* FeYAsS (space group No. 129), ferromagnetic configuration: DFT-HSE06 magnetic moment per atom 0.72 μB/atom